Simulation summary

According to DFT (LDA), NiPd3O4 in Fmmm has a density of states within about 0.4 eV of the Fermi level of 0.401 states/eV per atom.

At the r2SCAN+rVV10 level, Rh5Sn in Cmmm shows a density of states within about 0.4 eV of the Fermi level of 1.114 states/eV per atom.

According to optB88-vdW, Pd$_2$Ni$_4$ZnCd$_5$ intermetallic in No. 139 (at 6 GPa) has a density of states within about 0.4 eV of the Fermi level of 0.423 states/eV per atom.

According to hybrid DFT (HSE06), Ba$_2$MgCdPt$_4$In$_2$ in No. 21 has a density of states within about 0.4 eV of the Fermi level of 0.407 states/eV per atom, a shear modulus (Hill average) of 20.36 GPa, a Young's modulus (Hill average) of 56.00 GPa, a highest zone-centre vibration of the computed cell of 243.9 cm⁻¹, an energy of mixing from BaMgPt2In and BaCdPt2In in the I-4m2 structure of -2.679 meV/atom and a Poisson's ratio (Hill average) of 0.375.

At the DFT (r2SCAN) level, Sr$_3$Co$_2$O$_6$ (strontium cobalt oxide) in No. 139 shows a density of states within about 0.4 eV of the Fermi level of 0.522 states/eV per atom, a spin polarisation near the Fermi level of -70.93 % and a largest spin moment on one atom of 2.457 μB.

According to TPSS, Au$_4$Ge$_4$Bi$_3$Sb in No. 156 has a density of states within about 0.4 eV of the Fermi level of 0.462 states/eV per atom.

At the MS-B86bl level, Mn$_3$PtN (manganese platinum nitride) in No. 115 shows a density of states within about 0.4 eV of the Fermi level of 0.453 states/eV per atom and a largest spin moment on one atom of 3.504 μB.

At the r2SCAN+SOC level, Cu$_2$HgSnS$_3$Te in No. 8 shows a density of states within about 0.4 eV of the Fermi level of 0.123 states/eV per atom.

At the AM05 level, V$_2$Ru$_2$CoPt$_3$ intermetallic in No. 69 shows a density of states within about 0.4 eV of the Fermi level of 0.972 states/eV per atom.

At the DFT-PBEsol level, Ga$_2$SbTe$_4$ in No. 87 shows a density of states within about 0.4 eV of the Fermi level of 0.510 states/eV per atom and a highest zone-centre vibration of the computed cell of 217.8 cm⁻¹.

At the DFT (r2SCAN) level, TiV$_2$Co$_6$Sn$_3$ intermetallic in No. 71 (at 4 GPa) shows a density of states within about 0.4 eV of the Fermi level of 0.410 states/eV per atom, a spin polarisation near the Fermi level of 96.82 % and a largest spin moment on one atom of 1.210 μB.

According to DFT (LDA), Y$_2$ScRh$_3$Ni$_3$In$_3$ in No. 44 has a density of states within about 0.4 eV of the Fermi level of 0.665 states/eV per atom.

At the r2SCAN+SOC level, CaCdCu$_4$O$_6$ (calcium cadmium copper oxide) in No. 25 shows a density of states within about 0.4 eV of the Fermi level of 0.283 states/eV per atom.

At the DFT (LDA) level, MnCo$_2$Ni$_2$ intermetallic in No. 12 shows a density of states within about 0.4 eV of the Fermi level of 1.748 states/eV per atom, a spin polarisation near the Fermi level of 1.42 % and a largest spin moment on one atom of 0.960 μB.

According to rMS-RPBEl, TiSe$_2$ (titanium selenide) in No. 60 (-1.6% biaxial strain in the (001) plane) (remark: doubtful) has a density of states within about 0.4 eV of the Fermi level of 0.390 states/eV per atom.

At the HISS level, HfPd$_3$ intermetallic in No. 221 shows a density of states within about 0.4 eV of the Fermi level of 0.185 states/eV per atom.

At the TPSS level, TaGa2 in P4/mmm shows a density of states within about 0.4 eV of the Fermi level of 0.526 states/eV per atom.

At the DFT-PBEsol level, KTiF$_2$Cl$_2$ in No. 123 shows a density of states within about 0.4 eV of the Fermi level of 0.392 states/eV per atom, a spin polarisation near the Fermi level of 95.81 % and a largest spin moment on one atom of 0.745 μB.

At the LDA (VWN) level, Al$_2$ZrN$_2$ (aluminum zirconium nitride) in No. 12 shows a density of states within about 0.4 eV of the Fermi level of 0.244 states/eV per atom.

At the DFT (LDA) level, Lu$_2$CuO$_4$ (lutetium copper oxide) in No. 64 shows a density of states within about 0.4 eV of the Fermi level of 0.160 states/eV per atom.

At the MS1 level, FeIr$_3$ intermetallic in No. 10 shows a density of states within about 0.4 eV of the Fermi level of 0.871 states/eV per atom and a largest spin moment on one atom of 3.126 μB.

According to DFT-PBEsol, TiZn intermetallic in No. 65 has a density of states within about 0.4 eV of the Fermi level of 0.712 states/eV per atom.

At the r2SCAN+rVV10 level, AlCo6P4 in P-6m2 shows a density of states within about 0.4 eV of the Fermi level of 0.572 states/eV per atom.

At the AM05+U level, Ba$_3$FeBi$_2$O$_9$ (barium iron bismuth oxide) in No. 164 (at 6 GPa) shows a density of states within about 0.4 eV of the Fermi level of 0.078 states/eV per atom, a spin polarisation near the Fermi level of -40.26 % and a largest spin moment on one atom of 4.144 μB.

At the MS1 level, CrIr$_3$ intermetallic in No. 10 (remark: not the ground state) shows a density of states within about 0.4 eV of the Fermi level of 0.750 states/eV per atom and a largest spin moment on one atom of 1.992 μB.

According to hybrid DFT (HSE06), Ir4Co in I4/m has a density of states within about 0.4 eV of the Fermi level of 0.537 states/eV per atom, a spin polarisation near the Fermi level of -0.78 % and a largest spin moment on one atom of 2.353 μB.

At the hybrid DFT (HSE06) level, Al$_5$NP$_3$Sb in No. 8 shows a density of states within about 0.4 eV of the Fermi level of 0.043 states/eV per atom.

According to OFR2, NiAuSn$_2$ intermetallic in No. 164 has a density of states within about 0.4 eV of the Fermi level of 0.447 states/eV per atom and an energy of mixing from AuSn and NiSn in the P63/mmc structure of -22.95 meV/atom.

At the DFT (r2SCAN) level, ZrTiV$_4$Mo$_6$ intermetallic in No. 12 shows a density of states within about 0.4 eV of the Fermi level of 1.038 states/eV per atom, a highest zone-centre vibration of the computed cell of 287.7 cm⁻¹ and an energy of mixing from TiV2Mo3 and ZrV2Mo3 in the Cmmm structure of 7.116 meV/atom.

According to DFT-PBEsol, ZrNiSi2 in Pmma (on the lattice of ZrTiSi2) has a density of states within about 0.4 eV of the Fermi level of 0.445 states/eV per atom.

According to DFT-PBEsol, ordered Hf$_{0.5}$Ti$_{0.5}$Fe$_5$ in No. 12 (remark: doubtful: it relaxed to a cell whose proportions differ from the given one's by over 8%) has a density of states within about 0.4 eV of the Fermi level of 0.747 states/eV per atom, a spin polarisation near the Fermi level of 2.61 %, a shear modulus (Hill average) of 83.77 GPa, a Young's modulus (Hill average) of 220.9 GPa, a highest zone-centre vibration of the computed cell of 314.2 cm⁻¹ and a largest spin moment on one atom of 2.212 μB.

At the DFT (LDA) level, CoS (cobalt sulfide) in No. 129 shows a density of states within about 0.4 eV of the Fermi level of 0.978 states/eV per atom and a largest spin moment on one atom of 0.000 μB.